First-principles data

With PBEsol, we obtain for Cs2CuAuCl6 in I4/mmm (remark: doubtful: two programs disagree under PBEsol) an electron band mass of 0.28 m₀.
Calculations on LiYPtSn in F-43m with PBEsol (remark: doubtful) yield an electron band mass of 1.14 m₀.